Simulation summary

wurtzite ZnO containing 50 at.% magnesium relative to total cations, (0001) film at +1% biaxial strain, one quasi-random Zn24Mg24O48 cell, lowest unconstrained path found for polarization reversal in 48 formula units / HSE06 on r²SCAN+rVV10 geometries / computed electronic band gap (at the transition state) 3.7 eV
t-HfO$_{2}$:Y (P42/nmc) with 6.25% Y on the cation sublattice and 1.56% charge-compensating V_O on the O sublattice, clamped to the polar phase's (111) plane at -3% biaxial strain, in its own lowest orientation, one quasi-random Hf30Y2O63 cell / LDA (remark: not checked against measurements; the tetragonal cell is distorted, and is tetragonal only on average) / computed electronic band gap (counting any defect levels) 3.9 eV
the 180° domain wall on (100) in polar orthorhombic (Pca21) Zr0.75Hf0.25O2, with the tetragonal pattern kept and the polar layers shifted by half a cell, cations ordered with one Hf in each 12-atom cell / r²SCAN+rVV10 (remark: not checked against measurements) / computed electronic band gap (of a single domain, on the supercell's k-mesh) 4.5 eV / computed electronic band gap (with the walls, on the supercell's k-mesh) 4.4 eV / VBM shift relative to a single domain 0.00 eV / ΔE$_{CBM}$ (vs. single domain) -0.05 eV
Sr-substituted polar orthorhombic HfO$_{2}$ with Sr on 3.12% of cation sites and 1.56% of the O sites vacant to compensate it, (111) film at 0% biaxial strain, one quasi-random Hf31SrO63 cell, uniform polarization reversal with oxygen crossing the cation planes, through Pbcm / HSE06 on r²SCAN+rVV10 geometries / computed electronic band gap (at the transition state) 5.0 eV
wurtzite-type AlN doped with magnesium on 8.33% of the cation sites and oxygen on 8.33% of the anion sites, stress-free, one quasi-random Al44Mg4N44O4 cell, lowest unconstrained path found for polarization reversal in 48 formula units / HSE06 on r²SCAN+rVV10 geometries / computed electronic band gap (at the transition state) 4.8 eV
wurtzite Al0.75Sc0.25N with In on 16.7% of the cation sites, stress-free, one quasi-random Al28Sc12In8N48 cell / r²SCAN+rVV10 (remark: the same calculation in HSE06 missed its lab check) / computed electronic band gap (counting any defect levels) 3.2 eV
HfO$_{2}$ with the monoclinic P21/c structure and 25% cationic substitution by Ge, stress-free, one quasi-random Hf24Ge8O64 cell / HSE06 (remark: not checked against measurements; the monoclinic phase is strongly distorted) / computed electronic band gap (counting any defect levels) 5.1 eV
antipolar orthorhombic Pbca Hf$_{0.5}$Zr$_{0.5}$O$_{2}$ with a cobalt cation fraction of 3.12% and a compensating oxygen-vacancy concentration of 1.56% of O sites, stress-free, one quasi-random Zr16Hf15CoO63 cell / HSE06 on r²SCAN+rVV10 geometries (remark: not checked against measurements) / computed electronic band gap (counting any defect levels) 4.4 eV
anatase TiO2 with 1 Sn for Ti in 8 formula units, (001) film at +2% biaxial strain, space group P2 / r²SCAN+rVV10 (remark: not checked against measurements) / computed electronic band gap 2.4 eV
AlN with dual cation substitution by Zn (12.5%) and Hf (12.5%) in the layered-hexagonal (h-BN-type) phase, layers held planar, stress-free, one quasi-random Al36Zn6Hf6N48 cell / HSE06 on r²SCAN+rVV10 geometries (remark: this method missed its lab check) / computed electronic band gap (counting any defect levels) 2.5 eV
Dy-substituted GaN in the zinc blende structure, with a Dy cation site fraction of 33.3%, stress-free, one quasi-random Ga32Dy16N48 cell / r2SCAN (remark: the same calculation in HSE06 missed its lab check; 4f levels left out) / computed electronic band gap (counting any defect levels) 2.2 eV
MoBr3 (space group P63/mcm) / rev-vdW-DF2 (remark: has imaginary modes; open d shells are described poorly without a U; on a k-mesh that can miss the band edges) / computed electronic band gap 1.0 eV